Computed values

When Ba1 Ca4 F12 Sr1 in No. 12 is calculated with PBE+D3(BJ), the average volume per atom is 15.2 Å^3/atom.